Simulation summary

| Crystal | Symmetry | Method | E_f [eV/atom] |
|---|---|---|---|
| triclinic copper cobalt oxide (CuCoO₂) | P1̄ | r2SCAN+U | -0.85 |